First-principles data

Crystal	Symmetry	Case	Functional	Remark	Result
CH₂C(CH₂)N on η2-CuAl(001), Al/Cu termination, axes chosen so that b < c < a	-	-	rev-vdW-DF2	-	shortest C–Al bond length between adsorbate and surface 2.04 Å; shortest N–Al bond length between adsorbate and surface 1.84 Å; shortest N–Cu bond length between adsorbate and surface 2.04 Å; carbon–hydrogen bond length in the adsorbate 1.10 Å; max. C-C bond length (adsorbate) 1.47 Å; carbon–nitrogen bond length in the adsorbate 1.33 Å
c-In₂O₃	-	Re_In, on the In site with 6 O neighbours at a mean 2.18 Å, net spin 2 μB at charge +2 and 3 μB at charge +1, in a metastable form at charge +2	DD-r2SCAN + one-dimensional multiphonon theory with HSE06 coupling	the host also self-traps holes; from an extrapolated curve; the repulsion is overstated; depends on where the coupling is taken; such values missed their lab check badly, and real capture can be far faster	hole-capture cross section of the +1 charge state at room temperature, direct multiphonon process 1.9e-24 cm²
4H-SiC	P63mc	Pt on Si's site, 4H polytype, charge -2, spin 1, on the hexagonal site of Si, about C3v symmetry, nucleus: C with 3 Si at 1.82 to 1.83 Å and 1 Pt at 2.09 Å, 2.09 Å from the atom with the most spin, mean of 3 alike	HSE06	the ground state is unsure	principal ¹³C hyperfine coupling constant of smallest magnitude 2.69 MHz; intermediate-magnitude principal value of the ¹³C hyperfine tensor 6.03 MHz; largest-magnitude principal value of the ¹³C hyperfine tensor 28.5 MHz; part of the ¹³C hyperfine constant a_iso due to core-electron spin polarization -10.7 MHz
wurtzite BeO	P6₃mc, #186	(Hᵢ + Li_Be) complex, in its lowest form at each charge	HSEsol	not checked against measurements	relaxation volume at charge +1, Fermi level at the top of the valence band 6.6 Å^3; ΔV_rel (q = +1, EF = EC) 14.5 Å^3; biaxial strain coefficient of the formation energy ((001) plane, tensile strain positive) in charge state +1, Fermi energy at the valence-band maximum -77 meV/%; rate of change of the formation energy with uniaxial-stress tensile strain along [100], q = +1, Fermi energy at the valence band edge, lowest value over orientations -32 meV/%; max. dE_f/dε over orientations (uniaxial stress ∥ [100], tensile ε > 0, q = +1, EF = E_VBM) -27 meV/%
chd adsorbed on Rh(111) precovered with 1.9 (MeCp) per nm²	-	1.57 nm² cell, chd: 1,3-cyclohexadiene	rev-vdW-DF2	-	net adsorbate charge (Bader partitioning of the electron density) -0.25 e; ΔWF on adsorption -0.15 eV; largest harmonic frequency of the adsorbed species 3021 cm⁻¹
INT1 for F⁻-mediated Si–Ge bond cleavage in SiH₂(GeH₃)–GeH₃ (SiGe cluster model) in water	-	1 further explicit water, etchant at 1 mol/L, associative path; at this point: adduct	B3LYP-D4/C-PCM	-	interatomic distance r(Si-Ge) for the bond to the departing group 2.395 Å; interatomic distance between Si and F in the new bond 1.825 Å; angle θ between the newly formed bond and the bond to the leaving group (LG) 92 degrees
m-ZrO₂	-	(Y_Zr + Ti_Zr) complex, charge 0, spin 1/2, about C1 symmetry, nucleus: O with 3 Zr at 2.05 to 2.17 Å, 2.7 Å from the atom with the most spin	HSE06	a lower, rearranged state exists	¹⁷O principal hyperfine coupling constant (smallest in magnitude) 1.07 MHz; principal component of A(¹⁷O) with the second-largest magnitude 1.21 MHz; principal component of A(¹⁷O) with the largest absolute value -17.8 MHz; core correction A1c to the ¹⁷O Fermi-contact hyperfine coupling 5.17 MHz
bimolecular gas-phase exchange TiHI₃ + SiH₄ → TiH₂I₂ + SiH₃I	-	-	PW6B95-D3(BJ)//ωB97X-D3(BJ)	not checked against measurements; the saddle lies below the separated products	activation enthalpy at 298 K relative to the separated reactants on the singlet surface 57.9 kJ mol⁻¹
unsupported (100) thin film of fluorite-structured CeO₂ (Fm-3m) with 6 cation layers	-	with 1 × (O added as a peroxide) on each face per 29 Å² cell	r2SCAN+rVV10	not checked against measurements	⟨d_bond⟩ in cation layer 1 from the surface (both faces averaged) 2.296 Å; ⟨d_bond⟩ in cation layer 2 from the surface (both faces averaged) 2.340 Å; ⟨d_bond⟩ in cation layer 3 from the surface (both faces averaged) 2.347 Å
ZrO₂-on-SiO₂ dielectric stack on the (001) surface of silicon	-	Si atom (bonded to 1 H at 1.48 Å, 2 O at 1.62 to 1.63 Å and 1 Si at 2.38 Å; bonded to the added H; 0.2 Å into the amorphous SiO2 from the Si/SiO2 interface at the channel's upper face) at interstitial H (charge 0; spin moment 1 μB; 1.3 Å into the amorphous SiO2 from the Si/SiO2 interface at the channel's upper face) in a stack	PBEsol ΔSCF on HSE06 geometries	atoms' shifts narrowly missed their lab check; one small model of the interface; the frozen core made Si's shifts 12% too large in test molecules	Si 2p initial-state shift referenced to the same atom without the defect -0.04 eV; final-state component of the Si 2p CLS vs. the same atom in the defect-free cell 0.26 eV
interstitial H near the interface of SiO2 on relaxed Si0.25Ge0.75(001)	-	8.6 Å into the Si0.25Ge0.75 from interface 1, bonded to 1 Ge + 1 Si at charge +1, bonded to 1 Si at charge -1	HSE06	one site in one model; a metastable level; this method missed its lab check	defect level (0/-1) above EV of a-SiO₂ 4.47 eV; E_CBM(a-SiO₂) − ε(0/-1) 3.00 eV
the aqueous cleavage of the Si-O bond of SiF3-OSiH3 (a cluster model of SiO2) by water (helped by H2PO4⁻)	-	3 further explicit waters, etchant at 1 mol/L, associative path	LC-ωPBE-D3(BJ)/SMD//B3LYP-D4	this method missed its lab check; the change with temperature is unreliable; another of the molecules may react from a side branch more easily	lg(k/s⁻¹) per bond from Eyring theory at 80 °C and c(etchant) = 1 mol/L 5.3